Computed values

rSCAN predicts that TiHf$_2$SrBa$_2$O$_9$ (Cmmm, #65) (remark: doubtful: it includes the strain energy of another functional's geometry) has an energy of mixing from Ba2SrTi3O9 and Ba2SrHf3O9 in the Cmmm structure of 5.102 meV/atom.

PBEsol predicts that a neutral W$_{\mathrm{Nb}}$ center in W$_2$NbSi$_6$ (C222, #21) (36 atoms per supercell) has a mean outward shift of the defect site's first shell of neighbours of -0.008 Å and a largest shift of a host atom of 0.016 Å.

PBEsol predicts that an As$_{\mathrm{Si}}$ center (site 3 of 4) in Ni$_3$CoSi$_8$ (R$\bar{3}$m, #166) (4.17% As substitution) has a density of states within about 0.4 eV of the Fermi level of 0.252 states/eV per atom.

PBE+D3(BJ) gives a Ge$_{\mathrm{P}}$ center in WZ InP (25% Ge substitution) (remark: doubtful) a net spin moment of the cell of 0.184 μB and a largest spin moment on one atom of 0.139 μB.

PBE predicts that the (110) surface of SnSiGe2 (I-42d) (6.3 Å film, hydrogen-capped) has an ionization potential of 4.72 eV.

RPBE gives a neutral V$_{\mathrm{Si}}$ center (site 1 of 2) in LuSi$_2$TaO$_8$ (I$\bar{4}$, #82) (24 atoms per supercell) a net spin moment of the cell of 4 μB and a largest spin moment on one atom of 0.693 μB.

vdW-DF-C09 predicts that a neutral Cu$_{\mathrm{i}}$ center in B1 ScAs (32-atom supercell, Sc-rich conditions) (remark: doubtful: it includes the strain energy of another functional's geometry) has a formation energy of 0.94 eV.

PBE gives RhCoAl2 (P4/mmm) a lattice constant a of 2.940 Å, a lattice constant c of 5.829 Å, a density of 7.113 g/cm³, a mean distance to the nearest neighbour of 2.517 Å and a shortest distance between two atoms of 2.495 Å.

PBE predicts that the InMn$_2$B$_2$ (100) surface (Cmmm, #65) (t$_{film}$ = 8.6 Å) (remark: doubtful) has a density of states within about 0.2 eV of the Fermi level of 1.008 states/eV per atom.

PBE predicts that the SnGe$_2$Te$_3$ (010) surface (Cm, #8) (t$_{film}$ = 6.4 Å) has an electron affinity of 4.09 eV.

PBEsol predicts that Al$_5$Co$_4$Ti$_3$ (Pm, #6) has a mean distance from Ti to its 12 nearest neighbours of 2.663 Å.

LDA predicts that a neutral V$_{\mathrm{Ti}}$ center (next to 3 C and 3 N) in Ti$_2$CN (P$\bar{3}$m1, #164) (48 atoms per supercell) has a density of states within about 0.4 eV of the Fermi level of 0.296 states/eV per atom.

PBE predicts that a P$_{\mathrm{Se}}$ center (site 4 of 7) in Hf$_4$Se$_7$Te (Pm, #6) (1/14 substitution) has a calculated gap between filled and empty levels of 0.000 eV.

PET-MAD-S 1.6+D3(BJ) (machine-learned potential) gives a neutral Al$_{\mathrm{i}}$ center in Al$_2$Ga$_2$P$_3$Sb (R3m, #160) (32-atom simulation cell, with respect to the elemental phases) a formation energy of 1.79 eV.

EAM (force field) gives the alpha-Ti$_3$Au (111) surface (t$_{film}$ = 13.9 Å) a surface energy of 1.12 J/m2.

PET-MAD-S 1.6 (machine-learned potential) predicts that the (100) surface of Au3CuSn4 (C2/m) (16.1 Å film) has a surface energy of 0.91 J/m2.

PBEsol gives LiAgCl2 (P4/mmm) a hole mass (harmonic mean over directions) of 0.626 m_e, a shear modulus (Hill average) of 13.27 GPa, a Young's modulus (Hill average) of 36.41 GPa, an elastic constant C11 of 64.48 GPa and an elastic constant C12 of 42.81 GPa.

PBEsol gives NbTi$_2$CAs$_2$ (P3m1, #156) a density of states within about 0.4 eV of the Fermi level of 0.598 states/eV per atom.

r2SCAN gives a nanosheet of GaSe an electron affinity of 3.58 eV.

PBEsol predicts that a neutral V$_{\mathrm{K}}$ center in NbTaK$_2$O$_6$ (P4/mmm, #123) (30 atoms per supercell) (remark: doubtful) has a net spin moment of the cell of 0.348 μB and a largest spin moment on one atom of 0.022 μB.

r2SCAN predicts that the Li$_4$NH (001) surface (I4$_1$/a, #88) (t$_{film}$ = 9.8 Å) has a distance between the film's outermost nuclei of 9.090 Å.

r2SCAN predicts that a (101)-oriented film of TlNi$_2$S$_2$ (~7 Å thick) has a density of states within about 0.2 eV of the Fermi level of 0.893 states/eV per atom.

PBE gives Zn substituting for Pd in PdPb2 (I4/mcm) (1 in 8) a lattice constant a of 7.087 Å, a lattice constant c of 5.885 Å, a mean distance from the doped site to its 10 nearest neighbours of 3.031 Å and a change in volume per atom of 1.271 %.

LDA gives an α-CdSO4(100) slab (t_film = 13.0 Å) (remark: doubtful: it includes the strain energy of another functional's geometry) a surface energy of 0.56 J/m2.

LDA predicts that a neutral V$_{\mathrm{In}}$ center (site 1 of 3) in AlIn$_3$N$_4$ (P3m1, #156) (32-atom simulation cell, with respect to the elemental phases) (remark: doubtful: it includes the strain energy of another functional's geometry) has a formation energy of 6.74 eV.

PBE gives a F$_{\mathrm{O}}$ center (site 1 of 2) in Al$_3$ScO$_6$ (R3, #146) (1/24 substitution) a net spin moment of the cell of 0.926 μB and a largest spin moment on one atom of 0.257 μB.

PBE gives Y$_2$PS (P4/mmm, #123) a shear modulus (Hill average) of 61.16 GPa and a Young's modulus (Hill average) of 149.8 GPa.

HSE06 predicts that a C$_{\mathrm{N}}$ center (site 5 of 8) in Al$_3$Ga$_2$In$_3$N$_8$ (Pm, #6) (12.5% C substitution) has a calculated gap between filled and empty levels of 0.000 eV.

RPBE+D3 gives ZnHgS$_2$ (P2, #3) (remark: doubtful: it includes the strain energy of another functional's geometry) a formation energy of -0.41 eV/atom.

PW91 predicts that the monoclinic Cu$_2$GeS$_3$ (010) surface (t$_{film}$ = 11.1 Å) (remark: doubtful: it includes the strain energy of another functional's geometry) has a surface energy of 0.44 J/m2.

PBE+D3(BJ) gives In2GaSe2S (Cm) a hole mass (harmonic mean over directions) of 0.215 m_e.

PBE predicts that the Ni$_3$Hf (0001) surface (P6$_3$/mmc, #194) (t$_{film}$ = 10.7 Å) has a mean distance to the nearest neighbour of 2.545 Å, a distance between the film's outermost nuclei of 8.476 Å and a shortest distance between two atoms of 2.474 Å.